Calculated properties

Crystal, Space group, System, Theory, Remark, Result
amorphous SiO2 of low density, -, "one CH4 molecule, at one cell's lowest site, centred 3.5 Å from the nearest atom of the undisturbed glass, closest contact H to O 2.76 Å", PBE0-D3(BJ) on r2SCAN+rVV10 geometries, not checked against measurements; the glass is a bond-switching model, "incorporation energy E_inc (free-gas reference, negative means bound) -0.32 eV"
"one CO molecule + free-standing holey graphene (six-atom ring vacancy, 6 rim atoms each decorated with a single H)", -, at the physisorption minimum, r2SCAN+rVV10, -, out-of-plane distance of the mass center from the middle plane of the sheet 2.77 angstrom; in-plane c.m. offset from the middle of the defect 0.68 angstrom; angle between the line from the molecule's O to its C and the normal that points away from the sheet 154 degrees; q_Bader(molecule) 0.00 e; shortest C(molecule)–H(sheet) distance 2.79 angstrom; shortest distance from the molecule's C to the sheet's C 3.43 Å
amorphous 2:2:1 indium-gallium-zinc oxide, -, "O atom (bonded to 2 Ga and 1 Zn at 1.82 to 1.97 Å), pristine structure from quench run 6", HSE06 on r2SCAN geometries, such values missed their lab check; a learned potential made the glass, C_Q (e²qQ/h) of ¹⁷O 5.22 MHz
wurtzite aluminum nitride, -, "vacant nitrogen site next to a boron-on-aluminum substitution, charge +1, atom: N with 1 B at 1.53 Å and 3 Al at 1.96 to 1.98 Å, 1.5 Å from the defect", r2SCAN, the vacancy's electrons may be shared out unevenly, ground-state partial charge on nitrogen from Bader analysis -2.35 e; shift in the QTAIM atomic charge of N from its value in the defect-free crystal 0.05 e
the gas-phase dissociation CH2=CF⁺ → CH2C + F⁺, -, parent molecule: 1-fluorovinyl radical, ωB97M-V//ωB97X-D3(BJ), not checked against measurements, dissociation energy D_0 12.59 eV
InAl7N8, Cm, "carbon-on-nitrogen substitution, atomically ordered alloy, substitution at the 2a Wyckoff site, 4 neighbouring Al atoms, average site–Al distance 1.92 Å", r2SCAN, the spin is unsure; this charge state isn't settled, "on-site magnetic moment of C in the +4 charge state, integrated over the PAW sphere 0.22 μB; on-site magnetic moment of C in the +1 charge state, integrated over the PAW sphere 0.60 μB; on-site magnetic moment of C in the 0 charge state, integrated over the PAW sphere 0.32 μB"
CuAu-ordered GaAlAs2, -, "tungsten-on-gallium substitution, ordered compound, μ_i set to the pure elements", rev-vdW-DF2 with HSE06 band edges, not checked against measurements, formation energy ΔE_f with the Fermi level at the center of the bandgap 3.68 eV; equilibrium charge state for a mid-gap Fermi level 1 e
Al-for-Si substitution at the Si-terminated CoSi2(111)/Ta-terminated TaN(0001) (WC-type) CSL interface, -, "substituting at the Si site of greatest compression, areal density one solute per 0.86 nm², 7:12 cell matching, rotation angle 10.9°, TaN in-plane strains of -2.2% and -2.2%", r2SCAN, "not checked against measurements; an idealized interface, with no sites tried inside the TaN", impurity segregation energy with respect to a substitutional lattice site in bulk CoSi2 (negative if bound) 0.37 eV
low-density non-crystalline InGaZnO4 (mass density 4.75 g/cm³), -, "Ga atom (bonded to 4 O; 3.93 Å from the defect) at an O vacancy holding two H (charge 0; as two H on metals; the missing O was bonded to 1 In, 1 Ga and 1 Zn; nearest metals Ga at 2.0 Å, Zn at 2.2 Å, In at 2.2 Å, Ga at 3.0 Å and Zn at 3.7 Å)", LAK on r2SCAN geometries, such values missed their lab check; a learned potential made the glass, ⁷¹Ga NMR quadrupolar coupling parameter C_Q 27.3 MHz
dissociation of gas-phase SiF2Cl⁺ into SiFCl⁺ and F, -, -, ωB97M-V//ωB97X-D3(BJ), not checked against measurements, dissociation energy D_0 6.07 eV
a bilayer of WSSe (S-W-Se from the bottom) on WSe2 in AbA BaB stacking, -, "sites lettered from the bottom, anions in capitals, strained to a common lattice", LDA, not checked against measurements, theoretical band-gap energy 1.06 eV
gas-phase dissociative ionization e⁻ + Mo(CO)5(CNMe) → Mo(CO)4(CNMe)⁺ + CO + 2 e⁻, -, CNMe: methyl isocyanide, B2GP-PLYP-D3(BJ)//ωB97X-D3(BJ), not checked against measurements, 0 K thermochemical threshold energy 9.31 eV
"free-standing Hf0.5Zr0.5O2 slab (parent phase: polar orthorhombic Pca21, orientation: (101), cation layers: 8)", -, "[001] polar axis, Hf and Zr on alternating atomic planes, H2O adsorbed on both surfaces at 2 per 37 Å² each", r2SCAN on r2SCAN+rVV10 geometries, not checked against measurements, "relative energy of the parent bulk polymorph, referenced to bulk monoclinic P21/c 54.6 meV per cation"
gaseous SbO2⁺, -, "triplet, cation of: antimony dioxide", r2SCAN-D4//ωB97X-D3(BJ), "the singlet is spin-contaminated, so the true gap is probably about twice this; a ground state's spin is unsure", triplet-to-singlet electronic energy change 0.09 eV
"Ga-substituted rutile TiO2 (8-f.u. supercell, 2 Ga_Ti, 1 oxygen vacancy)", -, "most stable configuration found, (001)-oriented film, -2% in-plane biaxial strain, Cm symmetry, axes of the ideal rutile cell, a ≤ b", LDA, the same calculation in r2SCAN+rVV10 missed its lab check; functionals disagree on whether it's polar; r2SCAN+rVV10 missed a lab check of how strain shifts anatase's soft mode; undoped rutile TiO2 comes out much too soft, soft-mode wavenumber along a 19 cm⁻¹; soft TO mode frequency for E ∥ b 19 cm⁻¹; soft-mode frequency (E ∥ c) 137 cm⁻¹; relative weight of the soft mode in the phonon part of the permittivity (E ∥ a) 0.78; soft-mode share of the b-axis lattice permittivity 0.78; c-axis soft-mode contribution normalized to the c-axis ionic dielectric constant 0.12
BaCuP, P6_3/mmc, relaxed using the r2SCAN functional, HSE06, "its Fermi surface is small, so slight doping could change this greatly", average Fermi velocity 2.61 ×10⁵ m/s
a-In-Ga-Sn-O (In:Ga:Sn = 4:1:1) containing an H_i defect, -, "structure 1, 155 atoms per cell", r2SCAN + transition-state theory, "a learned potential made the glass; the activation energy is too high, to judge by measurements", "activation energy of the defect diffusion coefficient, charge +1, 100–400 °C 1.29 eV; base-10 logarithm of the diffusivity prefactor D_0 in cm²/s in the +1 charge state, 100–400 °C -2.4"
S ingress at the Al-terminated (100) face of RuAl, -, "1.4 sulfur atoms nm⁻², surface to subsurface (depth ≤ 2.15 Å), most stable site in each region", RPBE + harmonic transition-state theory on rescaled rev-vdW-DF2 geometries and vibrations, not checked against measurements; the saddle leads to a state with a displaced host atom, log10 of the rate coefficient in 1/s at 200 °C -39.6; log10 of the rate coefficient in 1/s at 300 °C -30.7; log10 of the rate coefficient in 1/s at 400 °C -24.4
tantalum carbide (TaC), Fm-3m, "cleavage along the (110) plane, cleaved with a step, in-plane cell dimensions 4.46 × 6.31 Å", r2SCAN+rVV10 on r2SCAN geometries, not checked against measurements; may depend on the slab's thickness; r2SCAN probably overstates the clean faces' magnetism, "relaxed W_sep (two-surface total, lowest-energy r2SCAN geometry found) 5.84 J m⁻²"
cleavage of the Si–H bond in Si(SiH3)3-H (Si cluster model) by aqueous H2F3⁻, -, "microsolvated by 3 extra waters, 1 mol/L etchant, associative route", ωB97M-V/C-PCM//B3LYP-D4, this method missed its lab check, "reactant-complex free energy at 25 °C, referenced to the free reactants 37.2 kJ/mol; ΔG_TS1 vs. isolated reactants (Si–F bond making plus 3 H transfers, T = 25 °C) 91.9 kJ/mol; Gibbs energy of the addition intermediate at 25 °C measured from the isolated reactants 74.0 kJ/mol; Gibbs free energy of TS2 (Si–H bond cleavage with H transfer) relative to the separated reactants at 25 °C 96.8 kJ/mol; free energy of the product complex with respect to the isolated reactants at 25 °C -20.3 kJ/mol"
the gas-phase silylation Rh(C2H4)2Cp + SiH4 → Rh(C2H4)2(SiH3) + CpH, -, -, transition-state theory with Eckart tunneling on ωB97M-V//ωB97X-D3(BJ), not checked against measurements; a lower saddle may exist, log10 of the ratio of reaction rate to collision rate at 100 °C in the high-pressure limit -24.1; log10 of the ratio of reaction rate to collision rate at 200 °C in the high-pressure limit -19.9; log10 of the ratio of reaction rate to collision rate at 300 °C in the high-pressure limit -17.1; log10 of the ratio of reaction rate to collision rate at 400 °C in the high-pressure limit -15.2
(CH3)3CN* → CH3C(CH2)(CH3)N* + H* on W(110), -, -, optB88-vdW//rev-vdW-DF2, the same calculation in rev-vdW-DF2 missed its lab check, transition-state energy relative to the adsorbed reactant 0.95 eV
Ir(111) with one fcc-bound O atom per four top-layer Ir atoms (2×2 periodicity), -, "intact adsorbed HfI4, adsorbate coverage of 0.98 per nm²", r2SCAN on r2SCAN+rVV10 geometries, "partly dissociated, with a bond stretched by over 18%; at best metastable, as a reacted form is lower; a bond of the surface opens", adsorbate-modified work function 5.48 eV
PtAl, P2_13, "substrate-free layer, 0.24 nm thick, parallel to the (100) plane, 2 atomic layers, both surfaces Al/Pt-terminated and cleaved 0.92 Å above the next Al/Pt layer", RPBE on rescaled r2SCAN geometries, not checked against measurements, E − E_bulk per atom at 0 K 0.813 eV per atom; excess energy normalized by the nominal surface area at 0 K 1.07 J m⁻²
Co(CO)3(NO) adsorbed on Si-terminated CoSi2(111) precovered with 16.1 Si per nm², -, 1.12 nm² cell, rev-vdW-DF2, -, net QTAIM charge on the adsorbate -1.78 e; ΔWF on adsorption 0.17 eV; highest harmonic vibrational frequency of the adsorbate 2039 cm⁻¹
the reaction CHCHO* → CHCO* + H* on Mo(111), -, -, harmonic transition-state theory on RPBE//rev-vdW-DF2, -, "base-10 logarithm of the forward reaction rate constant in s⁻¹ at 200 °C 6.1; base-10 logarithm of the forward reaction rate constant in s⁻¹ at 300 °C 7.2; base-10 logarithm of the forward reaction rate constant in s⁻¹ at 400 °C 8.0; log10(k_rev/s⁻¹) at 300 °C, per site at unit coverages 4.3"
wurtzite AlN with Be on 12.5% of the cation sites and Ti on 12.5% of the cation sites, -, "stress-free, one quasi-random Al36Be6Ti6N48 cell", r2SCAN+rVV10, -, effective coordination number of nitrogen 4.0; mean interatomic distance from N to its bonded neighbors 1.882 angstrom
"near-interface Ge dangling bond backed by three Ge, GeO2 on Ge(001)", -, "1.5 Å into the Ge from interface 2, total charge 0, reaction: Ge-H → bare Ge + H in a nearby bond", r2SCAN + harmonic transition-state theory, one path at one site in one model; only H's modes are counted; no tunnelling; not checked against measurements, hydrogen/deuterium rate ratio of the forward reaction at 125 °C 1.8; hydrogen/deuterium rate ratio of the forward reaction at 400 °C 1.6; factor by which the reverse reaction is faster with hydrogen than with deuterium at 125 °C 1.5; factor by which the reverse reaction is faster with hydrogen than with deuterium at 400 °C 1.4
Cu(111) clean surface, -, "reaction MoCl4* → MoCl3* + Cl* (further dissociation; following MoCl5 → MoCl4* + Cl*; the grafted Mo is bonded to three Cu of the surface), cell cross-section 0.88 nm² parallel to the surface", r2SCAN+rVV10, -, zero-point vibrational contribution to the energy of reaction -0.01 eV
amorphous 2:1:1 indium-gallium-zinc oxide, -, "O atom (bonded to 2 In, 1 Ga and 1 Zn; 2.93 Å from the defect) at an O vacancy holding two H (charge +2; as one H on metal and a hydroxyl; the missing O was bonded to 4 In; nearest metals In at 2.0 Å, In at 2.3 Å, In at 2.4 Å, In at 2.7 Å and In at 3.6 Å)", r2SCAN, "not checked against measurements; a learned potential made the glass; without the cell's charged background, about 0.2 eV higher per unit of positive charge; with the core hole its sign may differ", initial-state contribution to the O 1s binding energy shift from the average over O atoms in the defect-free film 0.36 eV; initial-state O 1s core-level binding energy shift relative to the same atom in the defect-free structure 0.13 eV
bare Ru(0001) surface relative to amorphous SiO2 with 4.1 OH nm⁻², -, "initial uptake of (tert-butylimido)tris(dimethylamido)tantalum after the inhibitor aniline (100 Pa; a layer with a one-molecule gap in each cell wherever it stays), precursor partial pressure 10 Pa", transition-state theory on optB88-vdW//r2SCAN+rVV10 (no better than guessing on published processes), "r2SCAN+rVV10 missed its lab check on sticking probabilities; first steps on ideal surfaces, not a film's selectivity; one patch of a glass that a learned potential made; the slab has a lower form; this approach missed its lab check on selectivity; uptake on Ru(0001) may be too high", log10[uptake rate on Ru(0001) / uptake rate on SiO2] at 150 °C 0.0
S substituting for Si at the metastable form of the coincidence interface of C54 TiSi2(001) with N-terminated wurtzite AlN(000-1), -, "one solute atom per 0.79 nm², matched at 4:9 surface cells, rotated by 0.1°, AlN strained by 2.5% and 1.9%, with a the shortest axis and c the longest", r2SCAN, "not checked against measurements; an idealized interface, with no sites tried inside the AlN; the clean interface may be only metastable; the conductor would break within itself first; includes a transfer of charge that parted faces wouldn't have", surface segregation energy from a substitutional site in bulk TiSi2 to the AlN fracture surface (negative if favorable) 0.12 eV